LaYGe3 in Cmcm; DFT (PBEsol); theoretical VBM–CBM gap: 0.00 eV
anticotunnite Mg2Si; EV93; density of states within about 0.4 eV of the Fermi energy: 0.208 states/eV per atom
Ag1 Au2 Mg3 Y3 in #189; rMS-RPBEl; formation energy per atom: -0.63 eV/atom
Cd5 S1 Te5 Zn1 in #25, neutral vacancy on the Cd sublattice (site 2 of 5), 24-atom cell, from the pure elements; hybrid DFT (HSE06) (remark: doubtful: it includes the strain energy of another functional's geometry); defect formation enthalpy ΔH_f: 3.46 eV
ordered Hg0.5Zn0.5S in #8; MACE-MPA-0 (machine-learned potential); lowest zone-centre optic mode frequency (negative when imaginary): 27.68 cm⁻¹
1T-Ta2CS2, two-dimensional (2D) nanosheet, 1 layer; DFT (LDA) (remark: doubtful: it includes the strain energy of another functional's geometry); formation energy per atom: -1.06 eV/atom
Cd2 P2 Ra1 in #164; hybrid DFT (HSE06); formation energy per atom: -0.64 eV/atom
Cd1 P1 Sb1 Sn1 in #1, Si replacing Sn, 1 in 10; hybrid DFT (HSE06); theoretical widest gap in the density of states around E_F: 0.734 eV; theoretical energy separation between the highest filled and lowest empty states: 0.734 eV
Al1 Co2 Si1 in #4; PET-OMat-S (machine-learned potential); volume per atom: 11.4 Å3/atom
Ag4 In8 Sr1 in #12; vdW-DF3-opt1; density of states within about 0.4 eV of the Fermi energy: 0.342 states/eV per atom
Ti2AlC MAX phase; PET-OMat-S (machine-learned potential); volume per atom: 14.0 Å3/atom
FeCo5Zn2 in I4/mmm, (100) surface, 3.9 Å film; DFT (r2SCAN); density of states within about 0.2 eV of the Fermi energy: 0.753 states/eV per atom; spin polarization around the Fermi energy: -61.37 %; largest atomic spin magnetic moment: 3.054 μB